DFT results

Formula; Space group; Case; Functional; Remark; Result; lab value
C10H2Cl2O2S2; P2_1/c; under 8 GPa pressure; PET-OMat-S+D3(BJ) (machine-learned potential); -; lowest zone-centre optic mode frequency (negative when imaginary) 27.74 cm⁻¹; -
cobalt chromium selenide (CoCr2Se4); C2/m; ε_biax = +3% in the (001) plane; PBEsol; -; "lattice parameter a 12.70 Å; lattice parameter b 3.705 Å; c-axis length 6.119 Å; mass per unit volume 6.374 g/cm^3; mean nearest-neighbour (NN) spacing 2.452 Å; shortest Se–X distance (X in the first shell) 2.391 Å"; -
C10H12P2O8S2; P-1; -; HISS; doubtful; m_e* 2.41 m_0; -
Hf5MnRh4; P4/mmm; -; HSE06; -; formation energy from the elements -0.74 eV atom⁻¹; -
magnesium zinc molybdenum oxide (MgZnMo2O8); P2; -; PBEsol; doubtful; directional harmonic mean hole mass ⟨1/m_h*⟩⁻¹ 2.282 m_0; -
tantalum vanadium cobalt germanide (TaV3Co4Ge4); Cc; -; MACE-MPA-0 (machine-learned potential); -; formation energy from the elements -0.34 eV atom⁻¹; -
S; Cmcm; under 1.5 GPa pressure; HSE06+D3; -; "maximum distance from S to its first-shell neighbors 1.859 Å; volume change -12.10 %"; -
Li; I4/mmm; -; BLYP; -; "DOS near E_F (about ±0.2 eV) 0.500 states/eV per atom; mean Fermi speed 7.885 10⁵ m/s; polycrystalline shear modulus in the Voigt-Reuss-Hill approximation 5.68 GPa; VRH Young's modulus 14.98 GPa; elastic tensor component C11 26.27 GPa; elastic tensor component C12 2.90 GPa"; "Li (phase not stated): Young's modulus = 11.5 GPa (83 K, low reliability); Li (β (bcc, A2), Im-3m): shear modulus = 4.2 GPa"
Au3Ag4Pd2In3; P3m1; -; PBEsol; -; cell volume per atom 17.7 Å³ per atom; -
hafnium oxide (HfO3); Cmcm; ε_biax = +1% in the (010) plane; TPSS; -; "onset energy of strong light absorption (abs. coeff. 10/μm) 5.971 eV; reflectance at 589 nm 12.26 %; 589 nm refractive index 2.078; imaginary part of the refractive index at 589 nm 0.000; 193 nm refractive index 2.809; imaginary part of the refractive index at 193 nm 0.373"; -
YAsO4; P2_1/c; -; vdW-DF-cx; -; m_e* 0.46 m_0; -
magnesium aluminum phosphide (Mg3Al2P4); C2/c; under 1.5 GPa pressure; r²SCAN; -; median photon energy of the optical transitions 4.934 eV; -
Mn-Fe-Co compound Mn2Fe5Co; P4mm; -; MEAM (force field); -; lowest zone-centre optic mode frequency (negative when imaginary) 103.5 cm⁻¹; -
lead cadmium tin telluride (PbCdSnTe3); P3m1; ε_biax = +3.6% in the (0001) plane; PBEsol; -; cell volume per atom 31.2 Å³ per atom; -
GaSbSe2Te; P3m1; -; HSE06+D3(BJ); -; calculated E_g 0.00 eV; -
Mg-Ta-Co compound MgTaCo2; Fm-3m; fixed MgTaRu2 cell; MACE-MPA-0 (machine-learned potential); -; K_0 101 GPa; -
AgSn2InTe4; P2/m; +3% biaxial strain in the (100) plane, other dimensions held; PET-OMAD-S (machine-learned potential); -; "E_strained − E_unstrained 16.29 meV atom⁻¹; mean biaxial stress (tension positive) 2.836 GPa"; -
Np-Rh-In compound Np2Rh2In; P4/mbm; -; optPBE-vdW; -; cell volume per atom 21.2 Å³ per atom; -
Y2TaN3O; Immm; under 15 GPa pressure; N12-SX; -; calculated E_g (direct) 1.183 eV; -
LaAsO4; I4_1/amd; ε_biax = -1% in the (001) plane; HSEsol; -; calculated E_g (direct) 6.026 eV; -
Co-Ag-Ni compound Co2Ag3Ni3; Amm2; -; PBEsol; -; "DOS near E_F (about ±0.2 eV) 0.943 states/eV per atom; DOS spin polarization near E_F -65.74 %; highest spin magnetic moment among all atomic sites 1.783 μ_B"; -
magnesium indium tin oxide (MgIn2SnO6); P-6m2; -; MACE-MPA-0 (machine-learned potential); -; cell volume per atom 13.2 Å³ per atom; -
Ti-Ni-Zn-Al compound Ti2Ni4ZnAl; P-3m1; ε = -3.6% along [1-100], all other strain components zero; BEEF-vdW; -; "DOS near E_F (about ±0.2 eV) 0.800 states/eV per atom; E_strained − E_unstrained 14.01 meV atom⁻¹; σ (uniaxial, tension positive) -9.223 GPa"; -
Ca-Ir compound CaIr5; P6/mmm; fixed CaCo5 cell; r²SCAN; -; calculated E_g 0.00 eV; -